Calculated properties

Crystal & Functional & Result \\
\hline
Ga(OH) + H₃Si–Cl insertion reaction & MP2 (PySCF) & E_bind of the complex 12.98 kJ/mol \\
B hopping along Si⁰-Si²⁺-O at a Si(110)/SiO2 interface, model E (entry 52: Si-Si 2.36 Å, Si-O-Si 146°) with charge +1 & HSE06 & energy change ΔE of the diffusion jump -1.34 eV \\
substitutional S on Si site 2 of plane 3, with 4 Si nearest neighbors, in sample 4 of an amorphous Ni₀.₅₀Si₀.₅₀ contact to Si & HSE06 + spin-orbit coupling & energy change on segregation from the bulk -1.69 eV; n-SBH change -1.015 eV \\
oxygen on a monolayer of Co on Ni on Co(0001) at +3% strain & the mean of r²SCAN and BEEF-vdW & E_ads(O) at 1/4 ML -2.86 eV; Φ(1/4 ML) − Φ(clean) 0.48 eV; swap energy of the two topmost layers of the oxygen-covered surface 0.10 eV/atom \\
B for Ge in the film (site 3, with 5 Ti, 1 Ge and 1 Si as neighbours) at a contact of amorphous Ti0.50(Si,Ge)0.50 on Si0.5Ge0.5, sample 13 & r2SCAN & ΔV on dopant incorporation -19.8 Å^3; post-dopant-removal residual energy -1e-05 eV; absolute residual ΔV after dopant removal 0.063 Å^3 \\
O/Ti(0001) at -3% strain & r²SCAN (our DFT code, free layers: 4, k points: 12, layers: 7) & E_ads(O) at 1/4 ML -6.33 eV; Φ(1/4 ML) − Φ(clean) -0.31 eV \\
vacancy-containing Σ3(111) Mo grain boundary (small-volume atomic site vacant) & r²SCAN (VASP, on a learned potential's structure, cutoff ev: 450, mesh ang: 45, semicore: True) & energy of segregation per defect -3.15 eV; grain boundary energy (GBE) 2.00 J m⁻² \\
insertion of SnClBr into the H₃Si–SiH₃ bond & ωB97M-V (Psi4) & insertion barrier relative to separated reactants 147.24 kJ/mol \\
B for Ge in the film (site 5, with 5 Ti and 3 Ge as neighbours) at a contact of amorphous Ti0.50Ge0.50 on Ge, sample 3 & HSE06 (VASP, unrelaxed, k points: 2) & energy change on segregation from the bulk -0.26 eV; n-SBH change 0.047 eV \\
second structural variant of the Σ9(114) boundary in tungsten with one chlorine atom occupying interstice 2 and another replacing the host atom at the loosely packed site & r²SCAN (our DFT code, on a learned potential's structure, grain ang: 15, mesh ang: 24, relaxed ang: 10) & energy of segregation per defect -2.70 eV \\
B for Si in plane 3 (site 1, with 4 Si as neighbours) at a contact of amorphous Ti0.50Si0.50 on Si, wide sample 1 & HSE06 (VASP, unrelaxed) & energy change on segregation from the bulk -1.18 eV; n-SBH change 0.213 eV \\
substitutional Ga on Si site 3 of plane 5, with 4 Si nearest neighbors, in sample 8 of an amorphous Ti₀.₅₀Si₀.₅₀ contact to Si & r2SCAN & ΔV on dopant incorporation 0.552 Å^3; post-dopant-removal residual energy 0.00033 eV; absolute residual ΔV after dopant removal 0.12 Å^3 \\